formula  symmetry  method  remark  calculated bandgap energy [eV]
Ru1 Ti1 Zr1  Imma  DFT-r2SCAN  -  0.00
C₂₆H₂₄Cl₂N₈NiO₁₀S₂  P-1  DFT-HSE06  -  3.50
O6 Tl1 U1 V1  C2  DFT-HSE06  -  3.88
Ce1 Cs1 Se4 Si1  P2₁2₁2₁  DFT-HSE06  -  3.07
Co3 Fe1 S8  R-3  DFT-HSE06  -  0.00
Ca2 P7 Pd12  P-3  DFT-r2SCAN  -  0.00
Ag1 Ca1 Mn1 P1  P4/nmm  DFT-r2SCAN  -  0.00
Sr2HfS4  Pbam  GW (G0W0 from r2SCAN)  -  2.98
Cd1 Hg1 O8 Re2  C2/m  DFT-HSE06  -  3.58
Br8 Cd1 In6  R-3  DFT-HSE06  -  2.80
Be2 Br8 Cs3  R-3m  r2SCAN+rVV10  -  0.00
Co1 Mg1 Mn3 O8  C2/m  r2SCAN+U  -  1.09
Al1 Na1 O5 U1  C2/c  DFT-HSE06  -  3.90
F7 Li4 Tl1  F-43m  DFT-r2SCAN  -  4.49
Ag1 Ca1 Sr4  P4/mmm  DFT-r2SCAN  -  0.00
S3 Se3 Si1 Y8  R-3m  DFT-HSE06  -  0.00
LaCu2Ag2  I4/mmm  DFT-r2SCAN  -  0.00
cubic double perovskite Ba₂ScOsO₆  -  DFT-HSE06  -  1.70
Er1 P3 Zn3  P6₃/mmc  DFT-HSE06  4f levels left out  0.83
Sc2 Se1 Si1  P4/mmm  DFT-HSE06  -  0.00
Am2 O7 Ru2  Fd-3m  DFT-HSE06  -  0.49
F1 Si1 Sr1  R-3m  DFT-HSE06  -  0.83
LiAu3TiTe4  P-43m  DFT-HSE06  -  1.52
Fe5O2F8  P21  DFT-HSE06  -  1.35
Hf1 O3 Rb2  Cmcm  DFT-r2SCAN  -  4.22
Zr2Ag2GeSiAs2  P-4m2  DFT-HSE06  -  0.00
Cr1 Na1 Po2  P-3m1  DFT-HSE06  -  0.00
Cs4AgAuBr2  I4/mmm  DFT-HSE06  -  1.86
Ag1 Pd4 Se1  P2₁/m  DFT-r2SCAN  -  0.00
Cr1 Na4 O6 Sb1  C2  DFT-HSE06  -  4.20
La3 O7 Sb1  P-1  DFT-HSE06  -  4.80
Ag1 Ga1 Sn1  Imm2  DFT-HSE06  -  0.00